Calculated properties

r2SCAN run on MnSn6 [Cmcm, #63], external pressure of 2 GPa finished: DOS within ~0.4 eV of E_F = 0.520 states/eV per atom, spin polarization P close to the Fermi level = -6.36 %, maximum local spin moment = 3.811 μ_B
HSE06 run on FeCo4Pd8 [C2/m], at 8 GPa finished: DOS within ~0.4 eV of E_F = 0.371 states/eV per atom, spin polarization P close to the Fermi level = -45.94 %, maximum local spin moment = 3.599 μ_B
r2SCAN run on BaCaY2O8 [Cm, #8] finished: DOS within ~0.4 eV of E_F = 0.844 states/eV per atom
PBEsol run on Mg5NbO6 [C2/m] (remark: doubtful: a missing or small moment may come from starting with too little spin, or none) finished: DOS within ~0.4 eV of E_F = 0.566 states/eV per atom, G_H = 87.82 GPa, E_VRH = 223.1 GPa
rev-vdW-DF2 run on MgLu2B6 [P63/mmc] finished: DOS within ~0.4 eV of E_F = 0.270 states/eV per atom
WC run on InAu2Sb [Pm, #6] finished: DOS within ~0.4 eV of E_F = 0.399 states/eV per atom
TM run on NbW2AlC2 [P63/mmc, #194] (remark: doubtful: the average over energy may be far from the value at the Fermi level itself, and can even change the other way) finished: DOS within ~0.4 eV of E_F = 0.516 states/eV per atom
LDA run on Co2Pt5Ge3Si5 [R3m, #160] finished: DOS within ~0.4 eV of E_F = 0.541 states/eV per atom